[binary-encounter-Bethe (BEB) theory on G0W0 levels//ωB97X-D3(BJ)] gaseous ZrF2Cl, name: chlorodifluorozirconium (remark: not checked against measurements): total electron-impact ionization cross section Q_ion(70 eV) = 9.84 Å², total electron-impact ionization cross section Q_ion(100 eV) = 9.88 Å², total electron-impact ionization cross section Q_ion(200 eV) = 8.26 Å², total electron-impact ionization cross section Q_ion(500 eV) = 5.09 Å², total electron-impact ionization cross section Q_ion(1000 eV) = 3.15 Å²
[binary-encounter-Bethe (BEB) theory on G0W0 levels//ωB97X-D3(BJ)] gaseous MoHF, name: fluorohydridomolybdenum (remark: not checked against measurements): total electron-impact ionization cross section Q_ion(70 eV) = 7.57 Å², total electron-impact ionization cross section Q_ion(100 eV) = 7.45 Å², total electron-impact ionization cross section Q_ion(200 eV) = 6.12 Å², total electron-impact ionization cross section Q_ion(500 eV) = 3.73 Å², total electron-impact ionization cross section Q_ion(1000 eV) = 2.30 Å²
[binary-encounter-Bethe (BEB) theory on G0W0 levels//ωB97X-D3(BJ)] gaseous dmae, name: 2-dimethylaminoethoxyl radical (remark: not checked against measurements): total electron-impact ionization cross section Q_ion(70 eV) = 15.6 Å², total electron-impact ionization cross section Q_ion(100 eV) = 15.3 Å², total electron-impact ionization cross section Q_ion(200 eV) = 12.4 Å², total electron-impact ionization cross section Q_ion(500 eV) = 7.35 Å², total electron-impact ionization cross section Q_ion(1000 eV) = 4.47 Å²
[binary-encounter-Bethe (BEB) theory on G0W0 levels//ωB97X-D3(BJ)] gaseous GeH2(OMe2), name: (dimethyl ether)dihydridogermanium (remark: not checked against measurements): total electron-impact ionization cross section Q_ion(70 eV) = 12.9 Å², total electron-impact ionization cross section Q_ion(100 eV) = 12.3 Å², total electron-impact ionization cross section Q_ion(200 eV) = 9.45 Å², total electron-impact ionization cross section Q_ion(500 eV) = 5.44 Å², total electron-impact ionization cross section Q_ion(1000 eV) = 3.28 Å²
[binary-encounter-Bethe (BEB) theory on G0W0 levels//ωB97X-D3(BJ)] gaseous MoOS, name: oxosulfidomolybdenum (remark: not checked against measurements): total electron-impact ionization cross section Q_ion(70 eV) = 11.3 Å², total electron-impact ionization cross section Q_ion(100 eV) = 10.8 Å², total electron-impact ionization cross section Q_ion(200 eV) = 8.50 Å², total electron-impact ionization cross section Q_ion(500 eV) = 4.97 Å², total electron-impact ionization cross section Q_ion(1000 eV) = 3.01 Å²
[binary-encounter-Bethe (BEB) theory on G0W0 levels//ωB97X-D3(BJ)] gaseous GeEtCl, name: chloro(ethyl)germanium (remark: not checked against measurements): total electron-impact ionization cross section Q_ion(70 eV) = 13.5 Å², total electron-impact ionization cross section Q_ion(100 eV) = 12.7 Å², total electron-impact ionization cross section Q_ion(200 eV) = 9.64 Å², total electron-impact ionization cross section Q_ion(500 eV) = 5.45 Å², total electron-impact ionization cross section Q_ion(1000 eV) = 3.25 Å²
[binary-encounter-Bethe (BEB) theory on G0W0 levels//ωB97X-D3(BJ)] gaseous SnMe(OH), name: hydroxo(methyl)tin (remark: not checked against measurements): total electron-impact ionization cross section Q_ion(70 eV) = 9.77 Å², total electron-impact ionization cross section Q_ion(100 eV) = 9.33 Å², total electron-impact ionization cross section Q_ion(200 eV) = 7.22 Å², total electron-impact ionization cross section Q_ion(500 eV) = 4.17 Å², total electron-impact ionization cross section Q_ion(1000 eV) = 2.51 Å²
[binary-encounter-Bethe (BEB) theory on G0W0 levels//ωB97X-D3(BJ)] gaseous RhF(CO)3, name: tricarbonylfluororhodium (remark: not checked against measurements): total electron-impact ionization cross section Q_ion(70 eV) = 15.4 Å², total electron-impact ionization cross section Q_ion(100 eV) = 15.8 Å², total electron-impact ionization cross section Q_ion(200 eV) = 13.7 Å², total electron-impact ionization cross section Q_ion(500 eV) = 8.61 Å², total electron-impact ionization cross section Q_ion(1000 eV) = 5.38 Å²
[binary-encounter-Bethe (BEB) theory on G0W0 levels//ωB97X-D3(BJ)] gaseous La(OH)(OEt)2, name: diethoxo(hydroxo)lanthanum (remark: not checked against measurements): total electron-impact ionization cross section Q_ion(70 eV) = 24.2 Å², total electron-impact ionization cross section Q_ion(100 eV) = 23.8 Å², total electron-impact ionization cross section Q_ion(200 eV) = 19.2 Å², total electron-impact ionization cross section Q_ion(500 eV) = 11.4 Å², total electron-impact ionization cross section Q_ion(1000 eV) = 6.94 Å²
[binary-encounter-Bethe (BEB) theory on G0W0 levels//ωB97X-D3(BJ)] gaseous SnMeF2, name: difluoro(methyl)tin (remark: not checked against measurements): total electron-impact ionization cross section Q_ion(70 eV) = 8.80 Å², total electron-impact ionization cross section Q_ion(100 eV) = 8.85 Å², total electron-impact ionization cross section Q_ion(200 eV) = 7.42 Å², total electron-impact ionization cross section Q_ion(500 eV) = 4.56 Å², total electron-impact ionization cross section Q_ion(1000 eV) = 2.82 Å²